Formula	Method	Remark	Upper-terrace diffusion barrier (hopping) [eV]	Step-edge diffusion barrier (hopping along the step's foot) [eV]	E_hop for descent over the step (from the upper edge) [eV]	Additional step-edge barrier for hopping down, taken as descent saddle energy minus terrace saddle energy [eV]	Eex for descent of the step (from the upper edge) [eV]	ES barrier for descent by exchange, E_saddle(step) − E_saddle(terrace) [eV]
single Pd adatom at a square-microfacet (A-type) step on the Rh(111) surface	DFT (PBEsol)	the same calculation in r2SCAN+rVV10 missed its lab check on barriers	0.133	0.544	0.600	0.490	0.793	0.683